molybdenum dioxide in Pa-3 by HSEsol => net magnetic moment 0.67 μB/atom
Pb2SeTe in Cm by rev-vdW-DF2 => formation energy -0.42 eV/atom
Cd3Be3SSe5 in Cm by DFT (PBEsol) => formation energy -0.63 eV/atom
Co2TaY2 in Immm by SevenNet-0 (machine-learned potential) => bulk modulus 105 GPa